First-principles data

rev-vdW-DF2 on r2SCAN+rVV10 geometries gives isolated Pb atom on defective free-standing ML 1H-WSe2 (one V_Se, upper Se sublayer) (remark: the same calculation in r2SCAN+rVV10 missed its lab check) a binding energy at the most stable site, relative to the free atom (positive = bound) of 2.91 eV, an energy at the penetration transition state, referenced to the free atom of 4.07 eV, a ΔE at the most stable site, relative to an adatom on the defect-free sheet of -1.97 eV and a transition-state energy for passing through the sheet, relative to an adatom on the pristine sheet of 5.01 eV. rev-vdW-DF2 predicts that isolated In atom on defective free-standing ML 1H-TaS2 (one V_S, upper S sublayer) (remark: the same calculation in r2SCAN+rVV10 missed its lab check; a site away from the opening is lower) has a binding energy at the most stable site, relative to the free atom (positive = bound) of 2.74 eV, a relative energy of the deepest site (zero: In atom in its bulk) of -0.31 eV and a ΔE at the most stable site, relative to an adatom on the defect-free sheet of 0.45 eV. RPBE on rescaled r2SCAN geometries predicts that a pair of Pt atoms, each substituting for Ni, in NiSi [#62] (MnP-type structure, 96-site supercell, pair separation 2.82 Å, lattice-site separation 2.69 Å, 2 shared host neighbors) (remark: not checked against measurements) has an Eb (positive if bound) of -0.023 eV. RPBE on r2SCAN+rVV10 geometries gives one aluminum atom on an unsupported 1H-WSe2 monolayer with two neighbouring columns of selenium removed (remark: the same calculation in r2SCAN+rVV10 missed its lab check) a binding energy at the most stable site, relative to the free atom (positive = bound) of 2.26 eV, an energy at the penetration transition state, referenced to the free atom of -1.57 eV, a ΔE at the most stable site, relative to an adatom on the defect-free sheet of -1.88 eV and a transition-state energy for passing through the sheet, relative to an adatom on the pristine sheet of -1.19 eV. r²SCAN predicts that the In_Ag–Rh_Ag defect pair in Ag [#225] (5.05 Å pair in a 108-site cell, parent sites 5.03 Å apart, 2 host atoms common to both first shells) (remark: this method missed its lab check on indium's pairs in Cu and Ag; may not be converged with the k-mesh) has an Eb (positive if bound) of -0.005 eV. rev-vdW-DF2 on r2SCAN+rVV10 geometries gives one Co atom on free-standing graphene with a four-atom hole (one C and its three neighbours) whose 6 rim atoms each carry one H (remark: the same calculation in r2SCAN+rVV10 missed its lab check) a binding energy at the most stable site, relative to the free atom (positive = bound) of 2.41 eV, an energy at the penetration transition state, referenced to the free atom of -1.69 eV, a ΔE at the most stable site, relative to an adatom on the defect-free sheet of -1.63 eV and a transition-state energy for passing through the sheet, relative to an adatom on the pristine sheet of -0.91 eV. rev-vdW-DF2 on r2SCAN+rVV10 geometries gives a single Se atom on freestanding pristine hexagonal 2L-SiO2 (remark: barely checked against measurements) a binding energy at the most stable site (relative to the free atom, positive if bound) of 0.17 eV. r2SCAN+rVV10 predicts that single Bi atom on free-standing ML 1T-HfSe2 with a top-bottom Se vacancy pair at the shortest possible separation (remark: this method missed its lab check; may not be converged; the empty opening is metastable) has a binding energy at the most stable site, relative to the free atom (positive = bound) of 3.88 eV, an energy at the penetration transition state, referenced to the free atom of -2.09 eV, a relative energy of the deepest site (zero: Bi atom in its bulk) of -1.34 eV, an E_f of the penetration transition state (μ_Bi = bulk Bi) of 0.45 eV, a ΔE at the most stable site, relative to an adatom on the defect-free sheet of -3.62 eV and a transition-state energy for passing through the sheet, relative to an adatom on the pristine sheet of -1.83 eV. r²SCAN predicts that the C-C pair (interstitial C) in Cu [Fm-3m] (108-site supercell) (remark: not checked against measurements) has an Eb of the most stable configuration found (Eb > 0 for attraction) of 0.137 eV. RPBE on r2SCAN+rVV10 geometries gives Au adatom on free-standing single-layer 1H-MoS2 with a 21.8° tilt boundary of 5- and 7-fold rings containing S-S bonds (remark: the same calculation in r2SCAN+rVV10 missed its lab check) a binding energy at the most stable site, relative to the free atom (positive = bound) of 0.37 eV, an energy at the penetration transition state, referenced to the free atom of 0.56 eV, a ΔE at the most stable site, relative to an adatom on the defect-free sheet of -0.04 eV and a transition-state energy for passing through the sheet, relative to an adatom on the pristine sheet of 0.89 eV. PBEsol on rescaled r2SCAN geometries gives interstitial C paired with Cu substituting for Ir in Ir [#225] (108-site supercell, pair separation 4.33 Å, 1 common host neighbor, C coordinated by 6 Ir) (remark: not checked against measurements) an Eb (positive if bound) of 0.049 eV. HSE06+rVV10 on r2SCAN+rVV10 geometries gives single Mn atom on a pristine graphene monolayer without a substrate (remark: the same calculation in r2SCAN+rVV10 missed its lab check; may not be converged) a binding energy at the most stable site, relative to the free atom (positive = bound) of 0.03 eV and an energy at the penetration transition state, referenced to the free atom of 9.23 eV. r2SCAN+rVV10 predicts that Al/InSe monolayer with one upper-face Se monovacancy (one Al atom, no substrate) (remark: this method missed its lab check; a lower state that displaces an atom of the sheet isn't counted) has a binding energy at the most stable site, relative to the free atom (positive = bound) of 2.66 eV, a relative energy of the deepest site (zero: Al atom in its bulk) of 1.08 eV and a ΔE at the most stable site, relative to an adatom on the defect-free sheet of -1.59 eV. HSE06+rVV10 on r2SCAN+rVV10 geometries gives one Au atom on free-standing monolayer 1T-HfS2 with two S vacancies, one in each face and as close as they can be (remark: the same calculation in r2SCAN+rVV10 missed its lab check) a binding energy at the most stable site, relative to the free atom (positive = bound) of 4.30 eV, an energy at the penetration transition state, referenced to the free atom of -2.91 eV, a ΔE at the most stable site, relative to an adatom on the defect-free sheet of -3.30 eV and a transition-state energy for passing through the sheet, relative to an adatom on the pristine sheet of -1.91 eV. r2SCAN+rVV10 predicts that single Rh atom on free-standing graphene with a six-atom vacancy (one ring removed) whose 6 edge atoms are each terminated by one H (remark: this method missed its lab check) has a binding energy at the most stable site, relative to the free atom (positive = bound) of 2.07 eV, an energy at the penetration transition state, referenced to the free atom of -1.25 eV, a relative energy of the deepest site (zero: Rh atom in its bulk) of 3.72 eV, an E_f of the penetration transition state (μ_Rh = bulk Rh) of 4.54 eV, a ΔE at the most stable site, relative to an adatom on the defect-free sheet of -0.68 eV and a transition-state energy for passing through the sheet, relative to an adatom on the pristine sheet of 0.14 eV. rev-vdW-DF2 predicts that single Cu atom on freestanding 1H-TaS2 monolayer with an S divacancy formed by removing the top and bottom S atoms of one column (remark: the same calculation in r2SCAN+rVV10 missed its lab check) has a binding energy at the most stable site, relative to the free atom (positive = bound) of 3.47 eV, an energy at the penetration transition state, referenced to the free atom of -2.58 eV, a relative energy of the deepest site (zero: Cu atom in its bulk) of 0.12 eV, an E_f of the penetration transition state (μ_Cu = bulk Cu) of 1.02 eV, a ΔE at the most stable site, relative to an adatom on the defect-free sheet of -0.41 eV and a transition-state energy for passing through the sheet, relative to an adatom on the pristine sheet of 0.48 eV.